Simulation summary

Formula	Space group	Theory	Lowest plasma energy Ep over electric-field directions [eV]	Middle principal plasma frequency normalised by the highest	Integrated solar absorptance A_sol of an optically flat surface [%]	Visible light transmission (VLT) at 200 nm film thickness [%]	Plasmonic figure of merit −ε′/ε″ at 555 nm	Reflectance (555 nm) [%]
Zr5N6	C2/m	r²SCAN	4.11	0.89	54	11	0.00	14
Au2Al7N7	P3m1	r²SCAN	0.01	1	69	2	0.00	25